DFT results

scalar-relativistic r2SCAN gives a free pair of neutral hydrogen and ruthenium atoms (lowest electronic state found, spin-unrestricted) a number of spin-up minus spin-down electrons with the atoms 0.05 Å apart of 3, a number of spin-up minus spin-down electrons with the atoms 0.07 Å apart of 3, a number of spin-up minus spin-down electrons with the atoms 0.1 Å apart of 3, a number of spin-up minus spin-down electrons with the atoms 0.125 Å apart of 3, a number of spin-up minus spin-down electrons with the atoms 0.15 Å apart of 3 and a number of spin-up minus spin-down electrons with the atoms 0.2 Å apart of 3.
scalar-relativistic r2SCAN gives a free pair of neutral cadmium and thallium atoms (lowest electronic state found, spin-unrestricted) a number of spin-up minus spin-down electrons with the atoms 1.5 Å apart of 3, a number of spin-up minus spin-down electrons with the atoms 1.6 Å apart of 1, a number of spin-up minus spin-down electrons with the atoms 1.8 Å apart of 1, a number of spin-up minus spin-down electrons with the atoms 2 Å apart of 1, a number of spin-up minus spin-down electrons with the atoms 2.2 Å apart of 1 and a number of spin-up minus spin-down electrons with the atoms 2.4 Å apart of 1.
scalar-relativistic Hartree-Fock predicts that a free pair of neutral niobium and tantalum atoms (lowest electronic state found, spin-unrestricted) (remark: unlike r2SCAN's) has a number of spin-up minus spin-down electrons with the atoms 0.35 Å apart of 4, a number of spin-up minus spin-down electrons with the atoms 1.5 Å apart of 2 and a number of spin-up minus spin-down electrons with the atoms 1.8 Å apart of 0.00.
scalar-relativistic r2SCAN gives a free pair of neutral krypton and ruthenium atoms (lowest electronic state found, spin-unrestricted) a number of spin-up minus spin-down electrons with the atoms 1.5 Å apart of 2, a number of spin-up minus spin-down electrons with the atoms 1.6 Å apart of 2, a number of spin-up minus spin-down electrons with the atoms 1.8 Å apart of 2, a number of spin-up minus spin-down electrons with the atoms 2 Å apart of 2, a number of spin-up minus spin-down electrons with the atoms 2.2 Å apart of 2 and a number of spin-up minus spin-down electrons with the atoms 2.4 Å apart of 4.
scalar-relativistic ωB97M-V predicts that a free pair of neutral hydrogen and yttrium atoms (lowest electronic state found, spin-unrestricted) (remark: unlike r2SCAN's) has a number of spin-up minus spin-down electrons with the atoms 0.25 Å apart of 2, a number of spin-up minus spin-down electrons with the atoms 0.3 Å apart of 2, a number of spin-up minus spin-down electrons with the atoms 0.45 Å apart of 0.00 and a number of spin-up minus spin-down electrons with the atoms 0.5 Å apart of 0.00.
scalar-relativistic r2SCAN gives a free pair of neutral helium and scandium atoms (lowest electronic state found, spin-unrestricted) a number of spin-up minus spin-down electrons with the atoms 0.6 Å apart of 3, a number of spin-up minus spin-down electrons with the atoms 0.7 Å apart of 3, a number of spin-up minus spin-down electrons with the atoms 0.8 Å apart of 1, a number of spin-up minus spin-down electrons with the atoms 0.9 Å apart of 1, a number of spin-up minus spin-down electrons with the atoms 1 Å apart of 1 and a number of spin-up minus spin-down electrons with the atoms 1.1 Å apart of 1.
scalar-relativistic Hartree-Fock predicts that a free pair of neutral zirconium and platinum atoms (lowest electronic state found, spin-unrestricted) (remark: unlike r2SCAN's) has a number of spin-up minus spin-down electrons with the atoms 0.35 Å apart of 2, a number of spin-up minus spin-down electrons with the atoms 0.6 Å apart of 2 and a number of spin-up minus spin-down electrons with the atoms 0.7 Å apart of 4.
scalar-relativistic LDA gives a free pair of neutral beryllium and titanium atoms (lowest electronic state found, spin-unrestricted) (remark: unlike r2SCAN's) a number of spin-up minus spin-down electrons with the atoms 0.2 Å apart of 0.00, a number of spin-up minus spin-down electrons with the atoms 0.25 Å apart of 0.00, a number of spin-up minus spin-down electrons with the atoms 1.5 Å apart of 0.00 and a number of spin-up minus spin-down electrons with the atoms 1.6 Å apart of 0.00.
scalar-relativistic ωB97M-V predicts that a free pair of neutral yttrium and lanthanum atoms (lowest electronic state found, spin-unrestricted) (remark: unlike r2SCAN's) has a number of spin-up minus spin-down electrons with the atoms 1.8 Å apart of 0.00.
scalar-relativistic r2SCAN gives a free pair of neutral fluorine and lutetium atoms (lowest electronic state found, spin-unrestricted) a number of spin-up minus spin-down electrons with the atoms 0.2 Å apart of 0.00, a number of spin-up minus spin-down electrons with the atoms 0.25 Å apart of 0.00, a number of spin-up minus spin-down electrons with the atoms 0.3 Å apart of 0.00, a number of spin-up minus spin-down electrons with the atoms 0.35 Å apart of 0.00, a number of spin-up minus spin-down electrons with the atoms 0.4 Å apart of 2 and a number of spin-up minus spin-down electrons with the atoms 0.8 Å apart of 2.
scalar-relativistic r2SCAN predicts that a free pair of neutral lanthanum and tungsten atoms (lowest electronic state found, spin-unrestricted) has a number of spin-up minus spin-down electrons with the atoms 0.9 Å apart of 1, a number of spin-up minus spin-down electrons with the atoms 1 Å apart of 1, a number of spin-up minus spin-down electrons with the atoms 1.1 Å apart of 1, a number of spin-up minus spin-down electrons with the atoms 1.2 Å apart of 1, a number of spin-up minus spin-down electrons with the atoms 1.3 Å apart of 1 and a number of spin-up minus spin-down electrons with the atoms 1.4 Å apart of 1.
scalar-relativistic r2SCAN gives an isolated pair of neutral F and Mn atoms (lowest electronic state found, spin-unrestricted) a number of spin-up minus spin-down electrons with the atoms 0.125 Å apart of 2, a number of spin-up minus spin-down electrons with the atoms 0.2 Å apart of 2, a number of spin-up minus spin-down electrons with the atoms 0.25 Å apart of 2, a number of spin-up minus spin-down electrons with the atoms 0.3 Å apart of 2, a number of spin-up minus spin-down electrons with the atoms 0.35 Å apart of 2 and a number of spin-up minus spin-down electrons with the atoms 0.4 Å apart of 4.
scalar-relativistic r2SCAN gives a free pair of neutral yttrium and iodine atoms (lowest electronic state found, spin-unrestricted) a number of spin-up minus spin-down electrons with the atoms 1.6 Å apart of 2, a number of spin-up minus spin-down electrons with the atoms 1.8 Å apart of 0.00, a number of spin-up minus spin-down electrons with the atoms 2 Å apart of 0.00, a number of spin-up minus spin-down electrons with the atoms 2.2 Å apart of 0.00 and a number of spin-up minus spin-down electrons with the atoms 2.4 Å apart of 0.00.
scalar-relativistic PBE0 predicts that an isolated pair of neutral W atoms (lowest electronic state found, spin-unrestricted) (remark: unlike r2SCAN's) has a number of spin-up minus spin-down electrons with the atoms 0.7 Å apart of 0.00.
scalar-relativistic r2SCAN predicts that an isolated pair of neutral Mo and Sb atoms (lowest electronic state found, spin-unrestricted) (remark: spin-contaminated, so the true ground state's may differ) has a number of spin-up minus spin-down electrons with the atoms 1.4 Å apart of 1, a number of spin-up minus spin-down electrons with the atoms 2.2 Å apart of 3 and a number of spin-up minus spin-down electrons with the atoms 2.4 Å apart of 3.
scalar-relativistic r2SCAN gives a free pair of neutral rubidium and xenon atoms (lowest electronic state found, spin-unrestricted) a number of spin-up minus spin-down electrons with the atoms 0.3 Å apart of 1, a number of spin-up minus spin-down electrons with the atoms 0.35 Å apart of 1, a number of spin-up minus spin-down electrons with the atoms 0.4 Å apart of 1, a number of spin-up minus spin-down electrons with the atoms 0.45 Å apart of 1, a number of spin-up minus spin-down electrons with the atoms 0.5 Å apart of 5 and a number of spin-up minus spin-down electrons with the atoms 0.6 Å apart of 3.
scalar-relativistic r2SCAN gives a free pair of neutral molybdenum and hafnium atoms (lowest electronic state found, spin-unrestricted) a number of spin-up minus spin-down electrons with the atoms 0.8 Å apart of 0.00, a number of spin-up minus spin-down electrons with the atoms 0.9 Å apart of 0.00, a number of spin-up minus spin-down electrons with the atoms 1 Å apart of 0.00, a number of spin-up minus spin-down electrons with the atoms 1.1 Å apart of 0.00, a number of spin-up minus spin-down electrons with the atoms 1.2 Å apart of 0.00 and a number of spin-up minus spin-down electrons with the atoms 1.3 Å apart of 0.00.
scalar-relativistic r2SCAN gives a free pair of neutral krypton and iodine atoms (lowest electronic state found, spin-unrestricted) a number of spin-up minus spin-down electrons with the atoms 1.3 Å apart of 1, a number of spin-up minus spin-down electrons with the atoms 1.4 Å apart of 1, a number of spin-up minus spin-down electrons with the atoms 1.5 Å apart of 1, a number of spin-up minus spin-down electrons with the atoms 1.6 Å apart of 1, a number of spin-up minus spin-down electrons with the atoms 1.8 Å apart of 1 and a number of spin-up minus spin-down electrons with the atoms 2 Å apart of 1.
scalar-relativistic r2SCAN predicts that a free pair of neutral titanium and krypton atoms (lowest electronic state found, spin-unrestricted) has a number of spin-up minus spin-down electrons with the atoms 1.5 Å apart of 2, a number of spin-up minus spin-down electrons with the atoms 1.6 Å apart of 2, a number of spin-up minus spin-down electrons with the atoms 1.8 Å apart of 2, a number of spin-up minus spin-down electrons with the atoms 2 Å apart of 4, a number of spin-up minus spin-down electrons with the atoms 2.2 Å apart of 4 and a number of spin-up minus spin-down electrons with the atoms 2.4 Å apart of 4.
scalar-relativistic r2SCAN gives a free pair of neutral fluorine and thallium atoms (lowest electronic state found, spin-unrestricted) a number of spin-up minus spin-down electrons with the atoms 1.2 Å apart of 0.00, a number of spin-up minus spin-down electrons with the atoms 1.3 Å apart of 0.00, a number of spin-up minus spin-down electrons with the atoms 1.4 Å apart of 0.00, a number of spin-up minus spin-down electrons with the atoms 1.5 Å apart of 0.00, a number of spin-up minus spin-down electrons with the atoms 1.6 Å apart of 0.00 and a number of spin-up minus spin-down electrons with the atoms 1.8 Å apart of 0.00.
scalar-relativistic r2SCAN predicts that an isolated pair of neutral Ar and Sn atoms (lowest electronic state found, spin-unrestricted) has a number of spin-up minus spin-down electrons with the atoms 0.25 Å apart of 0.00, a number of spin-up minus spin-down electrons with the atoms 0.3 Å apart of 0.00, a number of spin-up minus spin-down electrons with the atoms 0.35 Å apart of 0.00, a number of spin-up minus spin-down electrons with the atoms 0.4 Å apart of 0.00, a number of spin-up minus spin-down electrons with the atoms 0.45 Å apart of 2 and a number of spin-up minus spin-down electrons with the atoms 0.5 Å apart of 4.
scalar-relativistic r2SCAN gives a free pair of neutral cesium and tungsten atoms (lowest electronic state found, spin-unrestricted) a number of spin-up minus spin-down electrons with the atoms 2.6 Å apart of 5 and a number of spin-up minus spin-down electrons with the atoms 2.8 Å apart of 5.
scalar-relativistic ωB97M-V gives the Ag + Ag system (two neutral atoms in free space) (lowest electronic state found, spin-unrestricted) (remark: unlike r2SCAN's) a number of spin-up minus spin-down electrons with the atoms 1.1 Å apart of 4.
scalar-relativistic Hartree-Fock predicts that a free pair of neutral cobalt and tellurium atoms (lowest electronic state found, spin-unrestricted) (remark: unlike r2SCAN's) has a number of spin-up minus spin-down electrons with the atoms 0.35 Å apart of 3 and a number of spin-up minus spin-down electrons with the atoms 1.2 Å apart of 1.
scalar-relativistic Hartree-Fock gives a free pair of neutral bromine and hafnium atoms (lowest electronic state found, spin-unrestricted) (remark: unlike r2SCAN's) a number of spin-up minus spin-down electrons with the atoms 1.2 Å apart of 5.
scalar-relativistic PBE0 gives a free pair of neutral zinc and indium atoms (lowest electronic state found, spin-unrestricted) (remark: unlike r2SCAN's) a number of spin-up minus spin-down electrons with the atoms 1.5 Å apart of 1.
scalar-relativistic r2SCAN predicts that a free pair of neutral helium and rhenium atoms (lowest electronic state found, spin-unrestricted) has a number of spin-up minus spin-down electrons with the atoms 0.1 Å apart of 3, a number of spin-up minus spin-down electrons with the atoms 0.125 Å apart of 3, a number of spin-up minus spin-down electrons with the atoms 0.15 Å apart of 3, a number of spin-up minus spin-down electrons with the atoms 0.2 Å apart of 3, a number of spin-up minus spin-down electrons with the atoms 0.25 Å apart of 3 and a number of spin-up minus spin-down electrons with the atoms 0.3 Å apart of 3.
scalar-relativistic r2SCAN gives a free pair of neutral iron and rhodium atoms (lowest electronic state found, spin-unrestricted) a number of spin-up minus spin-down electrons with the atoms 1.2 Å apart of 1, a number of spin-up minus spin-down electrons with the atoms 1.3 Å apart of 1, a number of spin-up minus spin-down electrons with the atoms 1.4 Å apart of 3, a number of spin-up minus spin-down electrons with the atoms 1.5 Å apart of 3, a number of spin-up minus spin-down electrons with the atoms 1.6 Å apart of 3 and a number of spin-up minus spin-down electrons with the atoms 1.8 Å apart of 5.
scalar-relativistic r2SCAN gives a free pair of neutral lithium and silver atoms (lowest electronic state found, spin-unrestricted) a number of spin-up minus spin-down electrons with the atoms 1.4 Å apart of 0.00, a number of spin-up minus spin-down electrons with the atoms 1.5 Å apart of 0.00, a number of spin-up minus spin-down electrons with the atoms 1.6 Å apart of 0.00, a number of spin-up minus spin-down electrons with the atoms 1.8 Å apart of 0.00 and a number of spin-up minus spin-down electrons with the atoms 2 Å apart of 0.00.
scalar-relativistic CCSD(T) gives an isolated pair of neutral Be and Zn atoms (lowest electronic state found, spin-unrestricted) (remark: unlike r2SCAN's) a number of spin-up minus spin-down electrons with the atoms 1.6 Å apart of 0.00.
scalar-relativistic Hartree-Fock predicts that an isolated pair of neutral Be and Bi atoms (lowest electronic state found, spin-unrestricted) (remark: unlike r2SCAN's) has a number of spin-up minus spin-down electrons with the atoms 1.8 Å apart of 3 and a number of spin-up minus spin-down electrons with the atoms 2 Å apart of 3.
scalar-relativistic r2SCAN gives an isolated pair of neutral Ga and Ge atoms (lowest electronic state found, spin-unrestricted) a number of spin-up minus spin-down electrons with the atoms 0.25 Å apart of 1, a number of spin-up minus spin-down electrons with the atoms 0.3 Å apart of 1, a number of spin-up minus spin-down electrons with the atoms 0.35 Å apart of 1, a number of spin-up minus spin-down electrons with the atoms 0.4 Å apart of 1, a number of spin-up minus spin-down electrons with the atoms 0.45 Å apart of 5 and a number of spin-up minus spin-down electrons with the atoms 0.5 Å apart of 1.